Au1 O6 V3 (space group No. 6) by r²SCAN+U (remark: the magnetic order is undecided) => net magnetic moment 0.20 μB/atom
BaSrCu2S3 (space group R3m) by r2SCAN meta-GGA => net magnetic moment 0.00 μB/atom
Cr1 Fe2 V3 (space group No. 123) by r2SCAN meta-GGA => calculated band gap 0.00 eV
CrO (chromium(II) oxide) (space group No. 131) by r²SCAN+U => density 4.80 g/cm³, energy above competing phases 79 meV/atom
NiCr2O4 (nickel chromite) (space group No. 74) by r²SCAN+U => density 5.21 g/cm³, energy above competing phases 22 meV/atom; vs experimental value: NiCr2O4 (spinel, Fd-3m): density = 5.27 g/cm³
Al2 C3 Ge1 Mg1 (space group No. 62) by r2SCAN meta-GGA => volume 11.5 Å³/atom
Ge1 O6 Ru2 (space group No. 136) by r2SCAN meta-GGA => largest atomic moment 0.98 μB, magnetisation 0.00 T, lead of parallel spins over the best other order -205 meV per magnetic atom
delafossite CuInO2 (space group R-3m) by HSE06 hybrid DFT => bulk modulus in HSE06 139 GPa, shear modulus in HSE06 41 GPa, Young's modulus in HSE06 111 GPa
Ta2Mn3Co (space group R-3m), (10-11) surface by r2SCAN meta-GGA => surface energy 2.58 J/m2
Cu3NiO4 (space group P-1) by r²SCAN+U => density 6.45 g/cm³, energy above competing phases 26 meV/atom
Ba1 Cd1 Cl1 Sb1 (space group No. 129) by r2SCAN meta-GGA => bulk modulus 34 GPa
MgNiRuO4 (space group Imma) by r²SCAN+U => density 5.40 g/cm³, energy above competing phases 54 meV/atom
Au3 Pd2 (space group No. 164) by r2SCAN meta-GGA => formation energy -0.06 eV/atom
Cr1 I2 O1 V1 (space group No. 131) by r2SCAN meta-GGA => lead of the best altermagnetic order over the best other -0.4 meV per magnetic atom
Cu3 Li3 Ni2 O8 (space group No. 166), start: HSE06 by DFT (HSE06) => band gap of the HSE06 run from which G0W0 starts 1.85 eV
Co1 Li2 Ni1 O4 (space group No. 15) by r²SCAN+U => density 4.99 g/cm³, energy above competing phases 7 meV/atom
Ge1 Sc3 (space group No. 194) by r2SCAN meta-GGA => calculated band gap 0.00 eV
NbSi4N7 (space group F-43m) by AFQMC on cohesion (against r²SCAN) => correction by AFQMC to the cohesive energy 0.09 eV per atom
Ba2HfOS3 (space group Pnnm) by r2SCAN meta-GGA => formation energy -2.35 eV/atom
VO2 (vanadium dioxide) (space group No. 119) by r2SCAN meta-GGA => largest atomic moment 0.76 μB, magnetisation 0.00 T, size of the spin polarisation at Fermi level 0.00 %, lead of parallel spins over the best other order -15 meV per magnetic atom
B12 H9 Mg1 (space group No. 164) by HSE06 hybrid DFT => calculated band gap 5.26 eV
monoclinic strontium carbide by r²SCANh => net magnetic moment 0.00 μB/atom
C3 Lu1 Mn1 V1 Y1(001) surface (space group No. 8) by r2SCAN meta-GGA => surface energy 1.68 J/m2
Mn7 P1 Rh8 (space group No. 221) by r²SCAN+rVV10 => volume 13.6 Å³/atom
As8 Li1 V7 (space group No. 12) by r2SCAN meta-GGA => density 6.08 g/cm³, cohesive energy 4.19 eV/atom, states at Fermi level 0.372 per eV per atom
Cu1 Se6 V3 (space group No. 2) by r2SCAN meta-GGA => calculated band gap 0.00 eV
Ag1 Sn1 Te2 (space group No. 166) by r²SCAN+rVV10 => bulk modulus 60 GPa
Cu3In2Ga3P2S6 (space group P-4m2) by AMSET (on r²SCAN's bands) => mobility of electrons in the cell 678.3 cm²/(V s), mobility of holes in the cell 26.7 cm²/(V s)
O6 Ta3 Ti1 (space group No. 148) by HSE06 with spin-orbit coupling => excess of the least direct gap over the band gap by HSE06 with spin-orbit coupling 0.10 eV, narrowing of HSE06's band gap by spin-orbit coupling 0.01 eV
O7 Pd1 Ta2 (space group No. 14) by r²SCAN+rVV10 => density 8.45 g/cm³, energy above competing phases 118 meV/atom, cohesive energy 6.33 eV/atom
BaAgP (space group P-6m2) by HSEsol => net magnetic moment 0.00 μB/atom
Ba1 Mn2 P1 Sb1 (space group No. 107) by r2SCAN meta-GGA => net magnetic moment 0.00 μB/atom